Formula & Symmetry & Theory & Remark & ΔE$_{mix}$ vs. R3c LiNbO$_{3}$ and R3c NaNbO$_{3}$ [meV/atom] \\
\hline
ordered Na$_{0.5}$Li$_{0.5}$NbO$_{3}$ & No. 146 & HSE06 & doubtful: it includes the strain energy of another functional's geometry & 16.11 \\